DFT results

- Cl/Si(100)-(2×1) at one Cl per dimer atom, reaction Mo(CO)6 → Mo(CO)5* + CO, 1.18 nm² surface unit cell: r²SCAN+rVV10 Mo–Cl bond length of the newly formed bond in the product 2.67 Å
- Cu (space group Fm-3m), In on Cu's site at the intrinsic stacking fault on (111): RPBE on r²SCAN geometries (remark: not checked against measurements) ΔE_seg (site adjacent to the fault plane, nearest position, negative = segregation favored) -0.052 eV
- clean CoSi2(111) surface with Si–Co–Si trilayer termination, Si atom (in F3Si; bonded to 3 F, and to Co of the surface) of reacted SiF4 (split into F3Si (on Co) and F (on Si)), areal coverage of 0.91 per square nanometer: PBEsol ΔSCF on r²SCAN+rVV10 geometries (remark: its lab check passed, but had no case like this; other products may be lower) binding energy of the Si 2p3/2 photoemission line (zero at the Fermi level, calibrated using one measured line) 101.40 eV, EB(Si 2p3/2) − EB(substrate Si 2p3/2) 1.82 eV
- O-deficient site (V_O) with 2 H added, close to the a-Al2O3/a-InGaZnO4 interface, d_int = 5.1 Å (in a-Al2O3, from interface #1): TASK (remark: one site in one model; the passivant doesn't stay bonded at the defect; the same calculation in HSE06 missed its lab check) Et − Ev (+4/+2), a-InGaZnO4 1.24 eV
- VN (space group No. 187), interstitial Al (Al_i) diffusion: DFT (r2SCAN) Bader charge on Al at the saddle point 2.25 e, Al magnetic moment at the saddle point 0.0 Bohr magnetons, V_rel (saddle point) 18.0 Å3, minimum Al-N distance at the transition state 1.72 Å, minimum Al-V distance at the transition state 2.08 Å
- bixbyite In2O3, H in an interstitial position next to an O interstitial (H_i–O_i), net charge -1 e: DFT (r2SCAN) average Bader charge of 3 In atoms 4.3 Å from the defect center 1.93 e
- amorphous InGaZnO4, O atom (bonded to 3 In; 2.87 Å from the defect) at an O vacancy holding two H (charge 0; as two H on metals; the missing O was bonded to 2 In and 1 Ga; nearest metals In at 2.0 Å, Ga at 2.0 Å, In at 2.9 Å, Ga at 3.6 Å and Ga at 3.9 Å): HSE06 on r²SCAN geometries (remark: such values missed their lab check; a learned potential made the glass; includes a lasting rearrangement of the glass; the sign means little, as η is near 1) ¹⁷O quadrupolar coupling constant C_Q -4.91 MHz
- interstitial hydrogen in amorphous indium gallium zinc oxide (In:Ga:Zn = 5:1:3), electron chemical potential at the CBM, ½H2 as the reservoir: HSE06 (relaxed in HSE06) (remark: a learned potential made the glass; not checked against measurements) root-mean-square deviation of the formation energy from its site average, charge +1 0.26 eV, SD over sites of the formation energy E_f in the -1 charge state (non-hydride configurations excluded at -1) 0.21 eV
- bare α-Al2O3(0001), ordered monolayer of the thiol C11H24S (R-SH → RS* + H*, R = undecyl, H* on a surface anion), 3.41 molecules per nm², 2 per cell: rev-vdW-DF2 (remark: not checked against measurements) per-molecule reaction energy ΔEr (from the uncoated surface and gaseous reactant, ΔEr < 0 favorable) -2.23 eV, area-normalized reaction energy with respect to the uncoated substrate and the vapor (negative values favorable) -7.6 eV/nm²
- the gas-phase dissociation COF2 → FCO + F: B2GP-PLYP-D3(BJ)//ωB97X-D3(BJ) (remark: not checked against measurements) BDE at 0 K 5.11 eV
- wurtzite GaN, F in an interstitial position next to F in an interstitial position (F_i–F_i), charge -1, spin 1/2, about Cs symmetry, nucleus: N with 4 Ga at 1.92 to 1.97 Å, 2.76 Å from the atom with the most spin: r²SCAN on HSE06 geometries (remark: in a test radical the isotropic part was over 25% off the all-electron value) ¹⁴N Fermi contact hyperfine constant 2.11 MHz, dipolar hyperfine coupling T of ¹⁴N (A∥ = A_iso + 2T) 1.24 MHz
- gas-phase dissociative electron attachment e⁻ + C6H5Cl → C6H4Cl⁻ (SMILES Clc1[c]cccc1) + H, parent molecule: chlorobenzene: B2GP-PLYP-D3(BJ)//ωB97X-D3(BJ) (remark: not checked against measurements) thermochemical threshold Eth(0 K) 3.14 eV
- 5-layer WS2 with AbA BcB CaC AbA BcB stacking, stacking order: bottom → top, anions: uppercase: DFT-LDA (remark: not checked against measurements) valence band maximum with respect to the top-surface vacuum level -5.397 eV, CBM energy referenced to the top-surface vacuum level -4.504 eV
- Bi_ad on free-standing ML 2H-WSe2: r²SCAN+rVV10 + SOC (remark: such values missed their lab check) trap level Et − Ev (-/0) 1.78 eV, trap depth Ec − Et (-/0) -0.36 eV, Fermi-level position of the 0/-1 charge-state transition, with the vacuum level as zero -3.31 eV
- isolated neutral As–Tc diatomic system, lowest state found, classical two-body scattering using the repulsive portion of V(R), COM collision energy: scalar-relativistic ωB97M-V (remark: not checked against measurements) momentum transfer cross-section σmt at a collision energy of 100 eV 4.43 Å², momentum transfer cross-section σmt at a collision energy of 300 eV 2.81 Å², momentum transfer cross-section σmt at a collision energy of 1000 eV 1.51 Å², momentum transfer cross-section σmt at a collision energy of 3000 eV 0.810 Å²
- the gas-phase dissociation SnMeEt⁻ → SnEt + CH3⁻: ωB97M-V//ωB97X-D3(BJ) (remark: not checked against measurements) ΔE of dissociation at 0 K 3.08 eV
- (101)-oriented alpha-cristobalite SiO2 with 4.9 Q3 Si-OH surface sites per nm², band of the antisymmetric C-H stretch of CH3 bonded to Si (2 modes per cell) at the reacting site after the step O-H* + SiMe2(NMe2)2 → O-SiMe(NMe2)2* + CH4, 1.6 nm² supercell: DFT (PBEsol) (remark: the product may have lower forms) mean internuclear distance r of the bonds taking part in the stretch 1.104 Å
- fcc Rh, Ga–vacancy pair moving on the Rh sublattice, path: the lowest for long-range travel: DFT (r2SCAN) activation barrier for hopping 1.64 eV
- reaction MoH2(Cp)* → MoH2* + (Cp)* on Si-terminated tetragonal MoSi2(112): r²SCAN+rVV10//rev-vdW-DF2 (remark: the same calculation in rev-vdW-DF2 missed its lab check; a much lower path may exist; the saddle is mainly another motion than the bond's breaking) activation barrier relative to the adsorbed reactant 1.76 eV
- one Sn atom filling a single Ti vacancy 1.8 Å beneath the Si-terminated (111) facet of TiSi2 (C54), lattice constants ordered a < b < c, tin displaced from the site upon relaxation: BEEF-vdW on rescaled rev-vdW-DF2 geometries (remark: the same calculation in rev-vdW-DF2 missed its lab check on pure metals; the clean surface is partly reconstructed; metastable, as the impurity lies lower away from the site) substitution energy referenced to solid α-Sn and solid Ti 3.43 eV, solute segregation energy (zero at the corresponding site 4.7 Å deep, negative where this site is more stable) -1.31 eV
- Ru (space group No. 194), F in an interstitial position (F_i), preferred site, F with 4 Ru nearest neighbors, HF as F source and H2 as by-product: DFT (r2SCAN) (remark: not checked against measurements) solution energy E_sol excluding zero-point energy 5.94 eV, zero-point-corrected energy of solution ΔE_sol 5.93 eV
- a polycrystalline L12 Al3Sc interconnect line with no liner, trench twice as deep as wide, 295 K, diffuse walls, grains as long as the conductor is wide: LAK + a Boltzmann-Landauer line model (remark: not checked against measurements; some of the line model's inputs missed their lab checks; the grain boundaries' resistance may depend on the cell) R/L (w_trench = 8 nm) 3260 Ω/μm, R/L (w_trench = 10 nm) 1730 Ω/μm, R/L (w_trench = 15 nm) 560 Ω/μm, R/L (w_trench = 20 nm) 255 Ω/μm, R/L (w_trench = 50 nm) 23.7 Ω/μm
- the gas-phase dissociative electron attachment e⁻ + InFBr2 → InFBr + Br⁻: r²SCAN-D4//ωB97X-D3(BJ) (remark: not checked against measurements) thermochemical threshold Eth(0 K) -0.22 eV
- Ga2O3(010) (β phase, bare surface), reaction GaCl3* + NH3(g) → GaCl3(NH3)* at a top Ga atom (originally bonded to 3 O), surface unit cell of 1.37 nm²: RPBE//r²SCAN+rVV10 (remark: not checked against measurements; a state may be metastable; the surface is metastable, as it has a lower form) reaction energy for uptake of the ligand -0.55 eV